First-principles data

When an ordered monolayer of the carboxylic acid C13H26O2 (R-COOH → RCOO* + ½ H2, R = dodecyl) on (100) face of bare copper (Γ = 5.26 molecules nm⁻², 2/cell) is calculated with optB88-vdW on rev-vdW-DF2 geometries (remark: not checked against measurements; noisy by about 0.05 eV), the work function of the uncoated surface is 4.85 eV.